When Sb substituting for Se (site 2 of 3) in InGa3TeSe3 in P3m1 (1 in 12) is calculated with r²SCAN+D3(BJ), the lattice constant a is 3.939 Å, the lattice constant c is 16.35 Å, the mean distance from the doped site to its 3 nearest neighbours is 2.595 Å and the change in volume per atom is 0.165 %.
We ran r2SCAN meta-GGA on Ga3P2As in Pmn21 and found that its lattice constant a is 3.905 Å, its lattice constant b is 11.73 Å and its lattice constant c is 5.514 Å.
When Al4P3As in Pmm2 is calculated with r2SCAN meta-GGA, the lattice constant a is 3.908 Å, the lattice constant b is 7.818 Å and the lattice constant c is 5.527 Å.
We ran r2SCAN meta-GGA on a Ti dopant on a Pt site (Ti_Pt) in Pt₂B in No. 194 (1 in 16) and found that its lattice constant a is 2.965 Å, its lattice constant c is 10.19 Å, its mean distance from the doped site to its 3 nearest neighbours is 2.525 Å and its change in volume per atom is 1.091 %.
When Zn substituting for Cd in CsAgCdTe2 in I-4m2 (1 in 5) is calculated with r2SCAN meta-GGA, the lattice constant a is 4.613 Å, the lattice constant c is 15.97 Å, the mean distance from the doped site to its 8 nearest neighbours is 3.027 Å and the change in volume per atom is -1.147 %.
We ran r2SCAN meta-GGA on H substituting for O (site 3 of 4) in Bi2Al4O9 in Pbam (1 in 18) and found that its lattice constant a is 7.659 Å, its lattice constant b is 8.117 Å, its lattice constant c is 5.716 Å, its mean distance from the doped site to its 3 nearest neighbours is 1.944 Å and its change in volume per atom is -0.776 %.
When Co₄LaCa in No. 216 is calculated with r2SCAN meta-GGA, the lattice constant a is 7.297 Å.
When La5Ni2Al in Fmmm is calculated with GGA-PBEsol, the lattice constant a is 11.13 Å, the lattice constant b is 11.16 Å and the lattice constant c is 13.32 Å.
When As substituting for N (site 6 of 7) in Hf2Ti2Cr3N7 in R3m (4.76% As) is calculated with GGA-PBEsol (remark: doubtful), the lattice constant a is 3.079 Å, the lattice constant c is 51.07 Å, the mean distance from the doped site to its 6 nearest neighbours is 2.519 Å and the change in volume per atom is 4.274 %.
When C substituting for Zn in wurtzite ZnS in P63mc (1 in 24) is calculated with r2SCAN meta-GGA, the lattice constant a is 3.753 Å, the lattice constant c is 6.334 Å, the mean distance from the doped site to its 4 nearest neighbours is 2.108 Å and the change in volume per atom is -1.370 %.
We ran r2SCAN meta-GGA on CuIr₂Zr in No. 123 and found that its lattice constant a is 3.992 Å and its lattice constant c is 3.773 Å.
When Cd substituting for Ti in LiNbO3-type MgTiO3 in R3c (1 in 8) is calculated with r2SCAN meta-GGA, the lattice constant a is 5.099 Å, the lattice constant c is 13.88 Å, the mean distance from the doped site to its 3 nearest neighbours is 2.123 Å and the change in volume per atom is 2.381 %.
We ran r2SCAN meta-GGA on an Al dopant on a Sn site (Al_Sn) (site 6 of 8) in Sn₈Cu₃Au₅ in No. 156 (1 in 24) and found that its lattice constant a is 4.264 Å, its lattice constant c is 21.43 Å, its mean distance from the doped site to its 6 nearest neighbours is 2.687 Å and its change in volume per atom is -0.861 %.
When a P dopant on a S site (P_S) (site 1 of 2) in dipotassium disulfide in No. 189 (1 in 18) is calculated with r2SCAN meta-GGA, the lattice constant a is 8.526 Å, the lattice constant c is 5.860 Å, the mean distance from the doped site to its nearest neighbour is 2.111 Å and the change in volume per atom is 0.779 %.
We ran r²SCAN+rVV10 on GaI2 in Cm and found that its lattice constant a is 8.332 Å, its lattice constant b is 10.11 Å and its lattice constant c is 7.058 Å.
We ran r2SCAN meta-GGA on NiIr₂La₂ in No. 12 and found that its lattice constant a is 7.104 Å, its lattice constant b is 8.657 Å and its lattice constant c is 4.278 Å.
When a Sn dopant on a Pt site (Sn_Pt) in Cu3Au-type Pt₃V (1 in 24) is calculated with r2SCAN meta-GGA, the lattice constant a is 3.916 Å, the mean distance from the doped site to its 12 nearest neighbours is 2.805 Å and the change in volume per atom is 1.316 %.
We ran r2SCAN meta-GGA on InTiHf₃ in No. 63 and found that its lattice constant a is 4.153 Å, its lattice constant b is 22.96 Å, its lattice constant c is 4.402 Å, its density is 11.05 g/cm³, its mean distance to the nearest neighbour is 2.994 Å and its shortest distance between two atoms is 2.959 Å.
We ran r2SCAN meta-GGA on Hg2NbF6 in P-31m and found that its lattice constant a is 4.981 Å, its lattice constant c is 7.000 Å, its density is 6.714 g/cm³, its mean distance to the nearest neighbour is 2.122 Å and its shortest distance between two atoms is 1.906 Å.
We ran r²SCAN+D3(BJ) on a Cd dopant on a Ti site (Cd_Ti) in 1T-titanium diselenide (1 in 9) and found that its lattice constant a is 3.574 Å, its lattice constant c is 5.971 Å, its mean distance from the doped site to its 6 nearest neighbours is 2.727 Å and its change in volume per atom is 1.009 %.
When Mn substituting for Co (site 1 of 2) in FeCo3Ni12 in P4/mmm (16.7% Mn) is calculated with r2SCAN meta-GGA, the lattice constant a is 3.491 Å, the lattice constant c is 14.12 Å, the mean distance from the doped site to its 12 nearest neighbours is 2.493 Å and the change in volume per atom is 0.599 %.
When a vanadium dopant on a W site in MoWSe₂Te₂ in No. 164 (1 in 6) is calculated with r²SCAN+rVV10, the lattice constant a is 3.419 Å, the lattice constant c is 27.22 Å, the mean distance from the doped site to its 6 nearest neighbours is 2.513 Å and the change in volume per atom is -0.336 %.
We ran r2SCAN meta-GGA on MoZr₄HfN₆ in No. 156 and found that its lattice constant a is 3.124 Å and its lattice constant c is 16.48 Å.
We ran GGA-PBEsol on a (11-20)-cut slab of NiCaSi₂ (about 8 Å thick (on the ordered crystal's own axes)) and found that its lattice constant a is 6.666 Å, its lattice constant b is 10.50 Å, its mean distance to the nearest neighbour is 2.453 Å and its height between the outermost atoms is 5.980 Å.
When Ge substituting for In in BaCa2Mg2In2 in R-3m (1 in 8) is calculated with r2SCAN meta-GGA, the lattice constant a is 5.097 Å, the lattice constant c is 30.29 Å, the mean distance from the doped site to its 3 nearest neighbours is 2.918 Å and the change in volume per atom is -2.119 %.
We ran r2SCAN meta-GGA on SnAgY₂ in No. 123 and found that its lattice constant a is 5.045 Å and its lattice constant c is 3.980 Å.
We ran r2SCAN meta-GGA on AlSc₄Mg₃ in No. 123 and found that its lattice constant a is 3.525 Å, its lattice constant c is 14.27 Å, its density is 2.619 g/cm³, its mean distance to the nearest neighbour is 3.050 Å and its shortest distance between two atoms is 2.979 Å.
When a Sn dopant on a vanadium site (Sn_V) in magnesium orthovanadate in No. 166 (1 in 4) is calculated with r2SCAN meta-GGA, the lattice constant a is 6.042 Å, the lattice constant c is 13.94 Å, the mean distance from the doped site to its 4 nearest neighbours is 1.949 Å and the change in volume per atom is 3.217 %.
When AgAuPdLa in No. 160 is calculated with r2SCAN meta-GGA, the lattice constant a is 4.651 Å and the lattice constant c is 14.29 Å.
We ran r2SCAN meta-GGA on CoNi5Ge2 in Pbam and found that its lattice constant a is 5.012 Å, its lattice constant b is 10.04 Å and its lattice constant c is 3.518 Å.
When Al₄GaIn₃Sb₈ in No. 6 is calculated with r2SCAN meta-GGA, the lattice constant a is 7.735 Å, the lattice constant b is 4.464 Å and the lattice constant c is 14.80 Å.
We ran GGA-PBEsol on AlCu₃Ni in No. 160 and found that its lattice constant a is 2.589 Å, its lattice constant c is 30.50 Å, its density is 7.777 g/cm³, its mean distance to the nearest neighbour is 2.504 Å and its shortest distance between two atoms is 2.471 Å.